Computed values

## SnPt$_{2}$Li (space group P6$_{3}$/mmc, no. 194)
DFT (PBE) results
remark: doubtful
average DOS within approximately ±0.2 eV of the Fermi level: 0.400 states/eV per atom

## WTaN$_{2}$ (space group P$\bar{6}$m2, no. 187), -2.25% biaxial strain in the (10-10) plane, other dimensions held
DFT (PBE) results
average DOS within approximately ±0.2 eV of the Fermi level: 0.389 states/eV per atom
average Fermi velocity: 5.836 10⁵ m/s

## Sn$_{2}$In$_{2}$Cu (space group C2/c, no. 15), -4.5% uniaxial strain along [010], other dimensions held
DFT (PBEsol) results
remark: doubtful: the k-mesh, or the interpolation on it, may be too coarse
average DOS within approximately ±0.2 eV of the Fermi level: 0.425 states/eV per atom

## AlB$_{3}$N$_{2}$P$_{2}$ (space group P3m1, no. 156)
vdW-DF-cx results
average DOS within approximately ±0.2 eV of the Fermi level: 0.234 states/eV per atom

## 4H hexagonal metallic silver, -1.2% biaxial strain in the (0001) plane
DFT (r2SCAN) results
average DOS within approximately ±0.2 eV of the Fermi level: 0.258 states/eV per atom
average Fermi velocity: 14.38 10⁵ m/s

## Nb$_{2}$TaN$_{3}$ (space group Immm, no. 71)
DFT (LDA) results
average DOS within approximately ±0.2 eV of the Fermi level: 0.466 states/eV per atom

## WC-type tungsten mononitride, -1.2% biaxial strain in the (0001) plane
DFT (r2SCAN) results
average DOS within approximately ±0.2 eV of the Fermi level: 0.491 states/eV per atom
average Fermi velocity: 7.414 10⁵ m/s
total energy per atom referenced to zero strain: 5.417 meV atom⁻¹
mean biaxial stress (tension positive): -7.686 GPa

## Ni$_{6}$PtFe (space group P4/mmm, no. 123)
DFT (LDA) results
average DOS within approximately ±0.2 eV of the Fermi level: 1.294 states/eV per atom
spin polarisation of the electronic states near the Fermi level: -56.72 %
largest local magnetic moment (spin contribution): 2.687 Bohr magnetons

## Ga$_{3}$N$_{2}$Sb (space group P3m1, no. 156)
rev-vdW-DF2 results
remark: doubtful: the k-mesh, or the interpolation on it, may be too coarse
average DOS within approximately ±0.2 eV of the Fermi level: 0.187 states/eV per atom

## CoI2 (space group P4/mmm)
DFT (LDA) results
remark: not the ground state
average DOS within approximately ±0.2 eV of the Fermi level: 1.896 states/eV per atom
average Fermi velocity: 2.307 10⁵ m/s
spin polarisation of the electronic states near the Fermi level: -80.21 %
largest local magnetic moment (spin contribution): 1.740 Bohr magnetons

## ZrHfSe$_{3}$Te (space group P3m1, no. 156), -1% biaxial strain in the (0001) plane
r²SCAN+D3(BJ) results
average DOS within approximately ±0.2 eV of the Fermi level: 0.156 states/eV per atom

## NbTiSr$_{2}$O$_{6}$ (space group P4/mmm, no. 123), +1% biaxial strain in the (001) plane
DFT (PBEsol) results
average DOS within approximately ±0.2 eV of the Fermi level: 0.200 states/eV per atom
total energy per atom referenced to zero strain: 2.898 meV atom⁻¹
mean biaxial stress (tension positive): 3.893 GPa

## SnIr$_{2}$Mg (space group Fm$\bar{3}$m, no. 225), on the lattice of MgNi2Sn
LAK results
average DOS within approximately ±0.2 eV of the Fermi level: 0.309 states/eV per atom
average Fermi velocity: 4.152 10⁵ m/s

## FeRbPBr (space group Cc, no. 9), +2% uniaxial strain along [001]
DFT (PBEsol) results
remark: doubtful
average DOS within approximately ±0.2 eV of the Fermi level: 0.652 states/eV per atom
total energy per atom referenced to zero strain: 2.637 meV atom⁻¹
tension-positive uniaxial stress: 1.595 GPa

## Bi$_{3}$Sb (space group Cm, no. 8), +1.5% uniaxial strain along [100]
WC results
remark: doubtful
average DOS within approximately ±0.2 eV of the Fermi level: 0.100 states/eV per atom

## Ni$_{5}$Fe$_{2}$ (space group C2/m, no. 12), +4.5% biaxial strain in the (001) plane, other dimensions held
revPBE results
average DOS within approximately ±0.2 eV of the Fermi level: 1.129 states/eV per atom
spin polarisation of the electronic states near the Fermi level: -69.94 %
largest local magnetic moment (spin contribution): 2.838 Bohr magnetons

## Pd$_{2}$GeSi (space group P2$_{1}$, no. 4), -1.5% biaxial strain in the (100) plane
DFT (PBEsol) results
average DOS within approximately ±0.2 eV of the Fermi level: 0.315 states/eV per atom
mean biaxial stress (tension positive): -1.852 GPa

## TaTiSi$_{2}$ (space group P$\bar{6}$m2, no. 187), +2.4% uniaxial strain along [001], other dimensions held
DFT (PBEsol) results
average DOS within approximately ±0.2 eV of the Fermi level: 0.469 states/eV per atom
average Fermi velocity: 6.020 10⁵ m/s

## O3-type VNaS$_{2}$
DFT (LDA) results
remark: not the ground state
average DOS within approximately ±0.2 eV of the Fermi level: 1.093 states/eV per atom
average Fermi velocity: 0.898 10⁵ m/s
largest local magnetic moment (spin contribution): 1.728 Bohr magnetons

## CoAuCuIn (space group F-43m), -3.6% biaxial strain in the (110) plane
DFT (PBE) results
average DOS within approximately ±0.2 eV of the Fermi level: 0.625 states/eV per atom
average Fermi velocity: 4.720 10⁵ m/s
spin polarisation of the electronic states near the Fermi level: -18.29 %
largest local magnetic moment (spin contribution): 0.404 Bohr magnetons

## Co$_{3}$RuSi$_{4}$ (space group R3, no. 146)
DFT (PBEsol) results
average DOS within approximately ±0.2 eV of the Fermi level: 0.604 states/eV per atom
spin polarisation of the electronic states near the Fermi level: -36.75 %
largest local magnetic moment (spin contribution): 0.249 Bohr magnetons

## PbPt$_{6}$Si$_{2}$ (space group P$\bar{6}$2m, no. 189)
DFT (PBEsol) results
average DOS within approximately ±0.2 eV of the Fermi level: 0.218 states/eV per atom

## CoTi2 (space group Fm-3m)
DFT (r2SCAN) results
average DOS within approximately ±0.2 eV of the Fermi level: 0.913 states/eV per atom

## Hg$_{2}$AsI (space group R3m, no. 160)
r²SCAN+rVV10 results
average DOS within approximately ±0.2 eV of the Fermi level: 0.064 states/eV per atom